crystal, space group, functional, shear modulus (VRH average) [GPa], Hill-averaged Young's modulus [GPa], Poisson's ratio (Hill)
LiBiCl4, "C2/m, no. 12", SevenNet-l3i5+D3(BJ) (machine-learned potential), 7.90, 19.92, 0.261